Computed values

We ran transition-state theory on r2SCAN+rVV10 (no better than guessing on published processes) on the initial uptake of (1-ethyl-1,4-cyclohexadiene)(ethylbenzene)ruthenium after the inhibitor 3-hexyne (100 Pa; a full layer wherever it stays) on pristine TiN(100) compared to amorphous Si₃N₄ bearing NH₂ (4.3 nm⁻²) and NH (4.3 nm⁻²) (10 Pa precursor partial pressure) (remark: this method missed its lab check on sticking probabilities; first steps on ideal surfaces, not a film's selectivity; one patch of a glass that a learned potential made; the slab has a lower form; this approach missed its lab check on selectivity; uptake on Si3N4 is rough; uptake on TiN(100) may be too low) and found that its log10 of the uptake rate on TiN(100) over that on Si3N4 (250 °C) is -21.7 and its log10 of the uptake rate on TiN(100) over that on Si3N4 (350 °C) is -18.7.